Within DFT (PBEsol), Ru5Mo2W [Fmm2] is found to have a bulk modulus of 319 GPa.
Hf3Sc2YCN5 [Cm] was studied in PET-OMAD-S (machine-learned potential), where its bulk modulus equals 220 GPa.
Within PET-OMAD-S (machine-learned potential), Hf5TiC2N4 [C2/m] is found to have a bulk modulus of 250 GPa.
Within DFT (PBEsol), AgPd4Ca2Sb3 [P-4m2] is found to have a bulk modulus of 89 GPa.
Within hybrid DFT (HSE06), Rh4Zr4SbAs3 [P-43m] is found to have a bulk modulus of 163 GPa.
Within DFT (PBEsol), Zn4CdS2Te3 [Cm] is found to have a bulk modulus of 56 GPa.
Within DFT (PBEsol), MnFe3PdNi5 [Pmm2] is found to have a bulk modulus of 119 GPa.
Within DFT (PBEsol), Y3AuAl3Si2 [P-62m] is found to have a bulk modulus of 96 GPa.